Computed values

gas-phase reaction Al2Me6 → 2 AlMe3 | a collision-limit estimate on ωB97M-V//PBE0-D3(BJ) (remark: not checked against measurements) | upper bound on log10(k∞/s⁻¹) at 200 °C 10.1 | upper bound on log10(k∞/s⁻¹) at 300 °C 11.6 | upper bound on log10(k∞/s⁻¹) at 400 °C 12.6
gas-phase reaction SbH2(SiH3) → SbH2 + SiH3 | a collision-limit estimate on ωB97M-V//PBE0-D3(BJ) (remark: not checked against measurements) | upper bound on log10(k∞/s⁻¹) at 200 °C -9.3 | upper bound on log10(k∞/s⁻¹) at 300 °C -4.7 | upper bound on log10(k∞/s⁻¹) at 400 °C -1.4